Computed values

| Formula | System | Method | Remark | Isotropic hyperfine parameter a for ²⁷Al [MHz] | ²⁷Al anisotropic hyperfine constant b (A∥ = a + 2b) [MHz] |
|---|---|---|---|---|---|
| wurtzite aluminum nitride | substitutional Co impurity at the Al site, charge -1, spin 3/2, about C3v symmetry, nucleus: Al with 4 N at 1.84 to 1.91 Å, 3.06 Å from the atom with the most spin, mean of 3 alike | DD-PBE0 on HSE06 geometries | the isotropic part lacks core polarization | 1.42 | 0.65 |
| α-aluminum oxide | Mo interstitial defect, charge +1, spin 1/2, about Ci symmetry, nucleus: Al with 6 O at 1.80 to 2.17 Å and 1 Mo at 2.26 Å, 2.26 Å from the atom with the most spin, mean of 2 alike | PBEsol on HSE06 geometries | the isotropic part lacks core polarization | -23.1 | 0.72 |